DFT results

When the (110) surface of ZrTiS2 (P4mm) (4.9 Å film) is calculated with PET-OMat-S (machine-learned potential), the surface energy is 0.45 J/m2.
When the (010) surface of Al6As4SbP (Cm) (18.4 Å film) is calculated with PET-OMat-S (machine-learned potential), the surface energy is 0.70 J/m2.
We ran PBEsol on a (010) slab of C54 titanium digermanide (#70) (10.7 Å thick film) and found that its surface energy is 1.58 J/m2.
We ran PBEsol on a (111) slab of cubic dimagnesium stannide (11.7 Å thick film) and found that its surface energy is 0.51 J/m2.
When the (11-20) surface of K2PtC2 (P-3m1) (10.4 Å film) is calculated with r2SCAN, the surface energy is 0.40 J/m2.
We ran PET-MAD-S 1.6 (machine-learned potential) on the (10-10) surface of wurtzite ZnO (P63mc) (8.5 Å film) and found that its surface energy is 1.09 J/m2.
Measurements on SiO2 (phase not stated) find a mean surface energy of 0.287 J/m². When the (010) surface of SiO2 (Pna21) (7.1 Å film) is calculated with PET-OMAD-S (machine-learned potential), the surface energy is 1.99 J/m2.
We ran r2SCAN on a (100) slab of Ag2NiSn (#31) (6.8 Å thick film) and found that its surface energy is 0.87 J/m2.
We ran PET-OMat-S (machine-learned potential) on a (110) slab of CdSnS2 (#123) (8.4 Å thick film) and found that its surface energy is 0.19 J/m2.
We ran r2SCAN on a (11-20) slab of ordered AlP0.5Sb0.5 (#160) (8.3 Å thick film) and found that its surface energy is 0.65 J/m2.
We ran MACE-MPA-0 (machine-learned potential) on the (100) surface of VWN2 (Imm2) (7.1 Å film) and found that its surface energy is 2.04 J/m2.
We ran PET-OMat-S (machine-learned potential) on a (100) slab of ZrCuSiAs (#129) (5.5 Å thick film) and found that its surface energy is 1.60 J/m2.
We ran PET-OMat-S (machine-learned potential) on the (11-20) surface of NiCo2SiGe (P-6m2) (3.8 Å film) and found that its surface energy is 1.50 J/m2.
We ran PBE on a (010) slab of In2SbBi (#11) (4.8 Å thick film) (remark: doubtful: it includes the strain energy of another functional's geometry) and found that its surface energy is 0.23 J/m2.
We ran PBEsol on the (100) surface of Cd2ZnS3 (C2) (18.0 Å film) and found that its surface energy is 0.46 J/m2.
We ran PBEsol on a (010) slab of Ta2O5 (ditantalum pentoxide) (#65) (19.5 Å thick film) and found that its surface energy is 0.75 J/m2.
We ran PET-OMat-S (machine-learned potential) on a (11-20) slab of ordered Mg0.5Hg0.5S (#160) (8.3 Å thick film) and found that its surface energy is 0.34 J/m2.
We ran PBEsol on a (110) slab of NaTlGeF6 (#216) (8.8 Å thick film) and found that its surface energy is 0.23 J/m2.
We ran PBE on a (001) slab of Sn4Ge3 (#12) (12.3 Å thick film) and found that its surface energy is 0.28 J/m2.
We ran PBEsol on the (110) surface of rock-salt ScBi (Fm-3m) (8.4 Å film) and found that its surface energy is 1.01 J/m2.
When a (001) slab of tetragonal tin difluoride (6.2 Å thick film) is calculated with PBE (remark: doubtful: it includes the strain energy of another functional's geometry), the surface energy is 0.33 J/m2.
When a (0001) slab of Cu3Sn (#194) (4.3 Å thick film) is calculated with PBE+D3 (remark: doubtful: it includes the strain energy of another functional's geometry), the surface energy is 1.38 J/m2.
Experiment gives Zr (α (hcp), P63/mmc) a mean surface energy of 1.9 J/m². When a (10-10) slab of α-zirconium (#194) (16.5 Å thick film) is calculated with PET-OMAD-S (machine-learned potential), the surface energy is 1.70 J/m2.
We ran CHGNet 0.3.0 (machine-learned potential) on the (11-20) surface of NaCrSSe (R3m) (7.4 Å film) and found that its surface energy is 0.35 J/m2.
Experimentally, Ti (phase not stated) has a mean surface energy of 1.7 J/m² (high temperature, printed temperature unit doubtful). We ran WC on a (001) slab of fcc titanium (6.2 Å thick film) (remark: doubtful: it includes the strain energy of another functional's geometry) and found that its surface energy is 1.78 J/m2.
When a (100) slab of ordered PdSn0.5Ge0.5 (#31) (3.6 Å thick film) is calculated with SevenNet-0 (machine-learned potential), the surface energy is 0.74 J/m2.
We ran MACE-MPA-0 (machine-learned potential) on a (110) slab of ordered Zr0.5Ti0.5Si2 (#22) (6.4 Å thick film) and found that its surface energy is 1.93 J/m2.
When a (001) slab of B1 potassium hydride (16.8 Å thick film) is calculated with revPBE (remark: doubtful: it includes the strain energy of another functional's geometry), the surface energy is 0.08 J/m2.
We ran LDA on the (11-20) surface of InGaNAs (P3m1) (3.7 Å film) (remark: doubtful: it includes the strain energy of another functional's geometry) and found that its surface energy is 0.20 J/m2.
When a (100) slab of Cs5Sr2Sb3 (#139) (11.7 Å thick film) is calculated with AM05, the surface energy is 0.29 J/m2.
We ran PBEsol on the (001) surface of rock-salt PbTe (Fm-3m) (9.7 Å film) and found that its surface energy is 0.27 J/m2.
We ran PET-OMat-S (machine-learned potential) on the (110) surface of CrFeNiCu (P4mm) (3.4 Å film) and found that its surface energy is 2.21 J/m2.